Simulation summary

* double perovskite Sr₂CaWO₆ (P2₁/c): r²SCAN mean Bader basin volume (Sr) 16.6 Å³, mean Bader basin volume (Ca) 11.1 Å³, mean Bader basin volume (W) 8.5 Å³, mean Bader basin volume (O) 14.3 Å³
* TiNb3S6 (P6322): r²SCAN magnetisation 0.064 T, spin polarisation at Fermi level 74 %
* lanthanum manganese iron carbide (LaMnFeC₂) (I4̄m2): r²SCAN nearest neighbours (Fe–C) 1.98 Å, nearest neighbours (Mn–C) 1.98 Å, nearest neighbours (La–C) 2.95 Å
* sodium strontium niobium oxide (NaSr₃NbO₆) (R3̄c): r²SCAN shifted to the HSE06 gap refractive index at long wavelengths 1.93, electronic permittivity 3.71, refractive index at 589 nm 1.97, birefringence at long wavelengths 0.011, birefringence at 589 nm 0.011, Abbe number 31
* C₁₈H₈N₄O₂ (C2/m): r²SCAN+rVV10 nearest neighbours (C–H) 1.08 Å, nearest neighbours (C–O) 1.23 Å, nearest neighbours (C–N) 1.31 Å, nearest neighbours (C–C) 1.38 Å
* F4 Np1 O1 (I4/m): r²SCAN+rVV10 magnetic moment 0.00 μB/atom
* sodium lead vanadium chloride (Na₂PbVCl₆) (R3): HSE06 sizes of the largest moments within atomic spheres (V) 2.52 μB
* C₁₃H₁₁ClO₄ (P1̄): r²SCAN+rVV10 field gradient Vzz (Cl) 34.4 ×10²¹ V/m², field gradient's asymmetry (Cl) 0.08, quadrupole coupling size (Cl) 67.9 MHz, highest NQR line (Cl) 34.0 MHz